| compound | functional | remark | thermodynamic energy threshold E_thr at 0 K [eV] |
|---|---|---|---|
| the gas-phase ion-pair formation e⁻ + SnH2(AsH3) → SnH(AsH3)⁺ + H⁻ + e⁻ | B2GP-PLYP-D3(BJ)//ωB97X-D3(BJ) | not checked against measurements | 8.45 |